Compound, Case, Method, Remark, Result
amorphous Ta2O5 with 4.7×10¹⁴ OH/cm², "reaction O-H* + Ru(EtCp)(dmpd) → O-Ru(dmpd)* + EtCpH (Ru(EtCp)(dmpd) = (2,4-dimethylpentadienyl)(ethylcyclopentadienyl)ruthenium), 1.27 nm² cell, gas at 10 Pa", transition-state theory on ωB97M-V//r2SCAN+rVV10, r2SCAN+rVV10 missed its lab check on sticking probabilities; one patch of a glass that a learned potential made; the saddle may be that of another motion; the slab has a lower form, "common logarithm of the forward reaction rate coefficient (per second, from the adsorbed state) at 250 °C -3.9"
wurtzite CoO(0001) with 5.7 bridging OH per nm² (a model of cobalt's native oxide), "reaction O-H* + Ru(EtCp)2 → O-Ru(EtCp)* + EtCpH (Ru(EtCp)2 = bis(ethylcyclopentadienyl)ruthenium) at a full inhibitor layer of (dimethylamino)trimethylsilane (bound by SiMe3(NMe2) + H* → SiC3H9* + C2H7N; 2.8 per nm²), 1.40 nm² cell, gas at 10 Pa", transition-state theory on HSE06-D3(BJ)//r2SCAN+rVV10, "not checked against measurements; from a constrained structure, not a true saddle; with estimated vibrations", "common logarithm of the forward reaction rate coefficient (per second, from the adsorbed state) at 250 °C -44.3"
"disordered RuO2 layer on Ru(0001), with 3.8 OH per nm² (a model of ruthenium's native oxide), carrying the product of O-H* + Ru(tmm)(CO)3 → O-Ru(CO)3(tmm·H)*", "reaction Ru(CO)3(tmm·H)* + H2 → RuH(CO)3(tmm·H)* + H* (with that H on an atom that held the fragment), 1.57 nm² cell, gas at 10 Pa", transition-state theory on optB88-vdW//r2SCAN+rVV10, not checked against measurements; its electronic state is in doubt; one patch of a glass that a learned potential made; the reference surface relaxed to a lower form; with estimated vibrations, "common logarithm of the forward reaction rate coefficient (per second, from the adsorbed state) at 250 °C -1.8"
Si(100)-(2×1) surface with one OH and one H per dimer and all OH groups aligned on one side of the row, "reaction O-H* + HfCp(NMe2)3 → O-Hf(NMe2)3* + CpH (HfCp(NMe2)3 = (cyclopentadienyl)tris(dimethylamido)hafnium), 1.18 nm² cell, gas at 10 Pa", transition-state theory on optB88-vdW//r2SCAN+rVV10, r2SCAN+rVV10 missed its lab check on sticking probabilities; a higher saddle may lie on the way; a lower path may exist; with estimated vibrations, "common logarithm of the forward reaction rate coefficient (per second, from the adsorbed state) at 250 °C 5.3"
"Si-H/NH-terminated β-Si3N4(0001) (6.0 and 6.0 nm⁻², respectively)", "reaction MoF6 → MoF5* + F* (opening one of the surface's Si-N bonds), 1.50 nm² cell, gas at 10 Pa", transition-state theory on rev-vdW-DF2//r2SCAN+rVV10, this method missed its lab check on sticking probabilities; includes a rearrangement of the surface; the adsorbed molecule has a nearly broken bond; the path was followed in a higher electronic state; with estimated vibrations, "common logarithm of the forward reaction rate coefficient (per second, from the adsorbed state) at 250 °C -14.1"
"amorphous MoO3, OH coverage 4.1 nm⁻² (native MoOx model)", "reaction O-H* + HfCl4 → O-HfCl3* + HCl at a full inhibitor layer of ethanol (bound by EtOH + OH* → C2H5O* + H2O; 3.4 per nm²), 1.46 nm² cell, gas at 10 Pa", transition-state theory on ωB97M-V//r2SCAN+rVV10, "not checked against measurements; from a constrained structure, not a true saddle; its electronic state is in doubt; one patch of a glass that a learned potential made; with estimated vibrations", "common logarithm of the forward reaction rate coefficient (per second, from the adsorbed state) at 250 °C 3.2"
amorphous HfO2 with 6.7 OH per nm², "reaction MoOCl4 → MoOCl4* (in which the surface's O-H bond parts), 1.19 nm² cell, gas at 10 Pa", transition-state theory on rev-vdW-DF2//r2SCAN+rVV10, this method missed its lab check on sticking probabilities; a structure isn't fully relaxed; includes a rearrangement of the surface; its electronic state is in doubt; one patch of a glass that a learned potential made; other bonds change too; with estimated vibrations, "common logarithm of the forward reaction rate coefficient (per second, from the adsorbed state) at 250 °C -3.3"
bare (111) face of copper, "reaction [C5H4N]* + Ru(tmm)(CO)3 → [C5H4N]Ru(tmm)(CO)2* + CO (Ru(tmm)(CO)3 = tricarbonyl(trimethylenemethane)ruthenium) at a full inhibitor layer of pyridine (bound by pyridine → C5H4N* + ½ H2; 4.7 per nm²), less one molecule per cell,, 1.48 nm² cell, gas at 10 Pa", transition-state theory on optB88-vdW//r2SCAN+rVV10, "not checked against measurements; from a constrained structure, not a true saddle; with estimated vibrations", "common logarithm of the forward reaction rate coefficient (per second, from the adsorbed state) at 250 °C -17.6"
amorphous Al2O3 with 7.2 OH per nm², "reaction O-[C3H9Si]* + InCp → O-In* + [C3H9Si]C5H5 (InCp = (cyclopentadienyl)indium) at a full inhibitor layer of (dimethylamino)trimethylsilane (bound by SiMe3(NMe2) + H* → SiC3H9* + C2H7N; 2.7 per nm²), 1.11 nm² cell, gas at 10 Pa", transition-state theory on ωB97M-V//r2SCAN+rVV10, not checked against measurements; an unconfirmed saddle; one patch of a glass that a learned potential made; the slab has a lower form; with estimated vibrations, "common logarithm of the forward reaction rate coefficient (per second, from the adsorbed state) at 250 °C -11.3"
bare (0001) face of ruthenium, "reaction Ru(EtCp)2 → C14H17Ru* + H* (by C-H scission; Ru(EtCp)2 = bis(ethylcyclopentadienyl)ruthenium) at a full inhibitor layer of (dimethylamino)trimethylsilane (bound by SiMe3(NMe2) → SiC5H14N* + ½ H2; 1.9 per nm²), 1.57 nm² cell, gas at 10 Pa", transition-state theory on optB88-vdW//r2SCAN+rVV10, "not checked against measurements; from a constrained structure, not a true saddle; the inhibitors move aside, over an unknown barrier; the top may be a constrained point on the way into the layer; with estimated vibrations", "common logarithm of the forward reaction rate coefficient (per second, from the adsorbed state) at 250 °C 7.7; base-10 logarithm of the reverse rate coefficient in s⁻¹ at 250 °C 8.3"
bare (0001) face of cobalt, "reaction Hf(NEtMe)4 → Hf(NEtMe)3* + NEtMe* (Hf(NEtMe)4 = tetrakis(ethylmethylamido)hafnium), 1.47 nm² cell, gas at 10 Pa", transition-state theory on rev-vdW-DF2//r2SCAN+rVV10, "this method missed its lab check on sticking probabilities; from a constrained structure, not a true saddle; with estimated vibrations", "common logarithm of the forward reaction rate coefficient (per second, from the adsorbed state) at 250 °C 12.8"
bare (110) face of molybdenum, "reaction AlCl3 → AlCl* + Cl* + Cl* at a full inhibitor layer of aniline (bound by aniline → C6H6N* + ½ H2; 2.6 per nm²), less one molecule per cell,, 1.54 nm² cell, gas at 10 Pa", transition-state theory on optB88-vdW//r2SCAN+rVV10, not checked against measurements; with estimated vibrations, "common logarithm of the forward reaction rate coefficient (per second, from the adsorbed state) at 250 °C 9.1"
amorphous SiO2 with 4.1×10¹⁴ OH/cm², "reaction O-[C3H9Si]* + Al(iBu)3 → O-Al(iBu)2* + [C3H9Si]iBu (Al(iBu)3 = triisobutylaluminium) at a full inhibitor layer of (dimethylamino)trimethylsilane (bound by SiMe3(NMe2) + H* → SiC3H9* + C2H7N; 2.8 per nm²), 1.45 nm² cell, gas at 10 Pa", transition-state theory on rev-vdW-DF2//r2SCAN+rVV10, "not checked against measurements; from a constrained structure, not a true saddle; one patch of a glass that a learned potential made; the slab has a lower form; with estimated vibrations", "common logarithm of the forward reaction rate coefficient (per second, from the adsorbed state) at 250 °C -10.7"
H-terminated Si0.5Ge0.5(100)-(2×1) (one H per dimer atom), "reaction Si-H* + B2H6 → Si-B2H5* + H2, 1.22 nm² cell, gas at 10 Pa", transition-state theory on ωB97M-V//r2SCAN+rVV10, "r2SCAN+rVV10 missed its lab check on sticking probabilities; an approximate top, which may be no true saddle; one random arrangement of the alloy; with estimated vibrations", "common logarithm of the forward reaction rate coefficient (per second, from the adsorbed state) at 250 °C -6.0"
clean TiN (100) facet, "reaction [C6H13BO2]* + Ru(tmm)(CO)3 → [C6H13BO2]Ru(tmm)(CO)2* + CO (Ru(tmm)(CO)3 = tricarbonyl(trimethylenemethane)ruthenium) at a full inhibitor layer of pinacolborane (bound by HBpin → HBpin*; 2.2 per nm²), less one molecule per cell,, 1.78 nm² cell, gas at 10 Pa", transition-state theory on rev-vdW-DF2//r2SCAN+rVV10, "not checked against measurements; from a constrained structure, not a true saddle; its electronic state is in doubt; with estimated vibrations", "common logarithm of the forward reaction rate coefficient (per second, from the adsorbed state) at 250 °C -13.5"
"germanium (100) surface, 2×1 dimer reconstruction, with one hydrogen atom on each dimer atom", "reaction Si2H6 → SiH3* + SiH3*, 1.28 nm² cell, gas at 10 Pa", transition-state theory on rev-vdW-DF2//r2SCAN+rVV10, this method missed its lab check on sticking probabilities; a lower path may exist; with estimated vibrations, "common logarithm of the forward reaction rate coefficient (per second, from the adsorbed state) at 250 °C -9.3"
bare (110) face of tungsten, "reaction MoCl5 → MoCl4* + Cl* at a full inhibitor layer of imidazole (bound by imidazole → C3H3N2* + ½ H2; 6.1 per nm²), 1.48 nm² cell, gas at 10 Pa", transition-state theory on optB88-vdW//r2SCAN+rVV10, "not checked against measurements; each molecule is taken to wait as the bound ion; the adsorbed precursor is ionized, so this holds only at about one per cell; the inhibitors move aside, over an unknown barrier; with estimated vibrations", "common logarithm of the forward reaction rate coefficient (per second, from the adsorbed state) at 400 °C -2.6"
amorphous TiO2 with 4.1 OH·nm⁻² following the surface reaction O-H* + Ru(cymene)(chd) → O-Ru(cymene)(chd·H)*, "reaction Ru(cymene)(chd·H)* + H2 → Ru(chd·H)(H2)* + cymene (with the co-reactant's H-H bond parted), 1.46 nm² cell, gas at 10 Pa", transition-state theory on HSE06-D3(BJ)//r2SCAN+rVV10, "not checked against measurements; a lower path may exist; an approximate top, which may be no true saddle; one patch of a glass that a learned potential made; with estimated vibrations", "common logarithm of the forward reaction rate coefficient (per second, from the adsorbed state) at 250 °C -5.1"
bare (111) face of rhodium, "reaction Hf(NMe2)4 → Hf(NMe2)3* + NMe2* (Hf(NMe2)4 = tetrakis(dimethylamido)hafnium) at a full inhibitor layer of butanethiol (bound by BuSH → C4H9S* + ½ H2; 7.0 per nm²), 0.99 nm² cell, gas at 10 Pa", transition-state theory on rev-vdW-DF2//r2SCAN+rVV10, "not checked against measurements; a structure isn't fully relaxed; a surface atom is drawn up, over an unknown barrier; from a constrained structure, not a true saddle; its electronic state is in doubt; r2SCAN+rVV10's magnetism here may be an artefact; the top may be a constrained point on the way into the layer; with estimated vibrations", "common logarithm of the forward reaction rate coefficient (per second, from the adsorbed state) at 250 °C -41.0"